| Compound | Symmetry | Theory | Polycrystalline longitudinal sound velocity [km s⁻¹] | Aggregate shear-wave velocity VS [km s⁻¹] | θD from the mean sound velocity [K] | experimental value |
|---|---|---|---|---|---|---|
| C | Fd-3m | DFT (LDA) | 18.15 | 12.24 | 2250 | longitudinal speed of sound = 18200 m/s (diamond, natural diamond), transverse speed of sound = 12.304 km/s (cubic, 0 K), Debye temperature = 2230 K (diamond, low-temperature value) |
| SrMnZrN3 | P21/m | DFT (PBEsol) | 5.987 | 3.479 | 472.7 | - |
| Sc4SbP2S | Cmmm, orthorhombic | hybrid DFT (HSE06) | 6.603 | 3.927 | 477.9 | - |
| BaSrCu2Ge6 | Amm2, orthorhombic | DFT (PBEsol) | 4.346 | 2.445 | 298.3 | - |
| rocksalt indium(III) nitride | - | hybrid DFT (HSE06) | 6.329 | 3.624 | 516.4 | InN (wurtzite, P63mc): Debye temperature = 660 K (calorimetric, calorimetry) |
| InGa3Al2AsSb5 | P1, triclinic | MACE-MPA-0 (machine-learned potential) | 4.053 | 2.210 | 237.2 | - |
| Mg2Cd2Zn2Se5S | C2 | DFT (PBEsol) | 4.194 | 2.016 | 231.1 | - |
| Fr2Se | Fm-3m, cubic | PET-MAD-S 1.6 (machine-learned potential) | 1.712 | 0.910 | 82.02 | - |